Computed values

formula & space group & method & energy of formation [eV/atom] \\
\hline
Pd$_2$Si$_3$ & P6$_3$/mmc & r2SCAN+rVV10 & -0.27 \\